Computed values

HSE06 run on Ta₂Mn₇FeCd₂ (space group Pm, monoclinic) (remark: doubtful: it includes the strain energy of another functional's geometry) finished: energy of mixing from TaFe4Cd and TaMn4Cd in the F-43m structure = 0.908 meV/atom